Simulation summary

* β-Si3N4(0001) with 6.0 OH and 6.0 NH per nm², carrying the product of O-H* + Mo(PhEt)2 → O-Mo(PhEt)(PhEt·H)*, reaction Mo(PhEt)(PhEt·H)* + H2 → MoH(PhEt)(PhEt·H)* + H* (with that H on an atom that held the fragment), 1.50 nm² cell: optB88-vdW//r²SCAN+rVV10 (remark: not checked against measurements; a lower path may exist; the reference surface relaxed to a lower form; the slab has a lower form; the surface rearranged as it relaxed) activation barrier relative to the adsorbed state 0.89 eV, ETS relative to the separated reactants 0.79 eV
* bare cobalt(0001), reaction Ru(acac)2(CO)2 → C12H13O6Ru* + H* (by C-H scission; Ru(acac)2(CO)2 = bis(acetylacetonato)dicarbonylruthenium), 1.47 nm² cell: r²SCAN+rVV10 (remark: this method missed its lab check on barriers; a higher saddle may lie on the way; an unconfirmed saddle; crowded by its periodic images; the adsorbed molecule has a nearly broken bond) activation barrier relative to the adsorbed state 0.30 eV
* hydroxylated monoclinic HfO2(-111), with 2.3 terminal OH and 2.3 bridging OH per nm², reaction MoF6 → MoF5* + F*, 1.31 nm² cell: HSE06-D3(BJ)//r²SCAN+rVV10 (remark: r2SCAN+rVV10 missed its lab check on barriers; a higher saddle may lie on the way; an unconfirmed saddle; includes a rearrangement of the surface; other bonds change too; the adsorbed and transition states count from slightly different forms of the surface; the adsorbed molecule has a nearly broken bond) activation barrier relative to the adsorbed state 0.97 eV
* clean (100) surface of TiN, reaction ZrCp(NMe2)3 → C11H22N3Zr* + H* (by C-H scission, with the H going to the surface's N; ZrCp(NMe2)3 = (cyclopentadienyl)tris(dimethylamido)zirconium), 1.16 nm² cell: rev-vdW-DF2//r²SCAN+rVV10 (remark: r2SCAN+rVV10 missed its lab check on barriers; crowded by its periodic images) activation barrier relative to the adsorbed state 1.25 eV, ETS relative to the separated reactants -0.69 eV